interstitially dissolved C at the 61.9° Σ17 asymmetric boundary between (1 -5 5) and (-7 -1 1) grain faces in bcc Mo, number 61 of 64 candidate sites, most stable first, ranked by a machine-learned force field, solute areal density 0.71 nm⁻² / PBEsol + Landauer transport (remark: the same calculation in r2SCAN missed its lab check on pure metals' clean boundaries) / specific resistance added to the clean boundary's: 0.053 fΩ m² / specific resistance: 0.951 fΩ m² / mean electron reflection probability (incident from the (1 -5 5) grain): 53.0 % / mean electron reflection probability (incident from the (-7 -1 1) grain): 55.4 % / Landauer conductance per area: 0.5696 ×10¹⁵ S/m²
interstitial O at the (10 -6 -4 1)/(8 -6 -2 -9) asymmetric grain boundary (70°) of hcp Ru, number 71 of 137 candidate sites, most stable first, ranked by a machine-learned force field, solute areal density 0.99 nm⁻² / r2SCAN + Landauer transport (remark: this method missed its lab check on pure metals' clean boundaries) / specific resistance added to the clean boundary's: 0.131 fΩ m² / specific resistance: 0.890 fΩ m² / mean electron reflection probability (incident from the (10 -6 -4 1) grain): 55.8 % / mean electron reflection probability (incident from the (8 -6 -2 -9) grain): 61.1 % / Landauer conductance per area: 0.6561 ×10¹⁵ S/m²
nitrogen at the Σ13 (320) symmetric tilt boundary about the [001] axis in fcc copper, interstitial segregant, 4.34 atoms/nm² of boundary / PBEsol + Landauer transport (remark: the same calculation in r2SCAN missed its lab check on pure metals' clean boundaries; may not be converged) / specific resistance added to the clean boundary's: 0.61 fΩ m² / specific resistance: 0.726 fΩ m² / mean electron reflection probability: 45.9 % / Landauer conductance per area: 0.6323 ×10¹⁵ S/m²